Calculated properties

## Li4Ag2InBi (R3m), (11-20) surface, 4.6 Å film
PBEsol results
calculated band-gap energy: 0.0 eV